First-principles data

With PBEsol, we obtain for the (110) surface of MoNiSi (F-43m) (7.8 Å film) a mean distance to the nearest neighbour of 2.358 Å, a distance between the film's outermost nuclei of 5.924 Å and a shortest distance between two atoms of 2.309 Å. Calculations on the (001) face of Li2CrO3 (C2/c) (thickness t = 4.7 Å) with PBE yield a mean distance to the nearest neighbour of 1.835 Å, a distance between the film's outermost nuclei of 3.973 Å and a shortest distance between two atoms of 1.720 Å. Calculations on the (001) face of MoSi2-type AlAu2 (thickness t = 13.1 Å) with PBEsol yield a mean distance to the nearest neighbour of 2.725 Å and a shortest distance between two atoms of 2.685 Å. With PBEsol, we obtain for the (10-10) face of NaBaP (P-62m) (thickness t = 20.4 Å) a mean distance to the nearest neighbour of 3.038 Å, a distance between the film's outermost nuclei of 19.23 Å and a shortest distance between two atoms of 2.851 Å. Calculations on the (001) surface of RuS2 (Pnnm) (14.4 Å film) with r2SCAN yield a mean distance to the nearest neighbour of 2.239 Å, a distance between the film's outermost nuclei of 12.61 Å and a shortest distance between two atoms of 2.151 Å. Calculations on the (010) surface of TiMo (Cmmm) (11.6 Å film) with PBEsol yield a mean distance to the nearest neighbour of 2.641 Å, a distance between the film's outermost nuclei of 9.231 Å and a shortest distance between two atoms of 2.639 Å. With PBE, we obtain for the (100) face of KAlF4 (I-4m2) (thickness t = 18.3 Å) a mean distance to the nearest neighbour of 1.888 Å and a distance between the film's outermost nuclei of 17.55 Å. With PBEsol, we obtain for a (110) film of Co (about 9 Å thick, with Ni for the outermost Co) a mean distance to the nearest neighbour of 2.386 Å, a height between the outermost atoms of 7.184 Å and a distance from a replaced site to the nearest atom of the rest of the film of 2.361 Å. With PBEsol, we obtain for the (11-20) surface of SnSi4C3Ge2 (P3m1) (6.9 Å film) a mean distance to the nearest neighbour of 1.981 Å, a distance between the film's outermost nuclei of 6.948 Å and a shortest distance between two atoms of 1.787 Å. Calculations on the (001) face of B1 ZnO (thickness t = 6.5 Å) with PBE yield a mean distance to the nearest neighbour of 2.145 Å, a distance between the film's outermost nuclei of 4.344 Å and a shortest distance between two atoms of 2.126 Å. With PBEsol, we obtain for the (100) face of delta-ZnCl2 (thickness t = 12.8 Å) a mean distance to the nearest neighbour of 2.210 Å, a distance between the film's outermost nuclei of 10.92 Å and a shortest distance between two atoms of 2.133 Å. Calculations on the (010) face of ordered Mg0.75Cd0.25O (C2/m) (thickness t = 7.7 Å) with PBE yield a mean distance to the nearest neighbour of 2.076 Å, a distance between the film's outermost nuclei of 6.448 Å and a shortest distance between two atoms of 1.959 Å.